Computed values

1. SnSeTe (No. 24): B1WC calculated E_g 1.9 eV
2. CeBiTe (No. 129), -4.5% biaxial strain in the (100) plane: MACE-MPA-0 (machine-learned potential) volume 30 Å³/atom
3. C12H10Cl2HgN2O4 (No. 2): r²SCAN (remark: doubtful: it includes the strain energy of another functional's geometry) formation energy per atom -0.4 eV/atom
4. NbWCu2Al4 (C2): GGA-PBEsol volume 14 Å³/atom
5. Tm2PdPtSb2 (No. 115): HISS magnetic moment per atom 0.7 μB/atom
6. Sn2STe (No. 38): HSE photon energy at which the absorption coefficient reaches 10 μm⁻¹ 1.004 eV, spectral reflectance at 589 nm 56.66 %, real part of the complex refractive index at 589 nm 4.144, extinction coefficient κ (λ = 589 nm) 3.432, real part of the complex refractive index at 193 nm 1.043, extinction coefficient κ (λ = 193 nm) 2.041
7. SrBi2S4 (No. 160), R3m order with 10% unlike pairs: rev-vdW-DF2 energy difference ΔE with respect to the R-3m arrangement having 40% dissimilar-atom pairs 100.9 meV atom⁻¹
8. CsTlSnF6 (P312): r²SCAN volume 23 Å³/atom
9. Fe6CoRh (No. 115): optPBE-vdW (remark: doubtful: it includes the strain energy of another functional's geometry) formation energy per atom 0.0 eV/atom
10. RuSiO4 (No. 65): LDA (VWN) density of states N(E) averaged over approximately E_F ± 0.2 eV 0.396 states/eV per atom
11. Ca3Mg2Cu2P4 (P-3m1): EV93 directional harmonic mean hole mass ⟨1/m_h*⟩⁻¹ 0.231 m0, median energy of optical transitions 3.724 eV
12. Ga2S3 (No. 8), +1.6% uniaxial strain along [001], other dimensions held: GLLB-SC (remark: doubtful) directional harmonic mean hole mass ⟨1/m_h*⟩⁻¹ 1.198 m0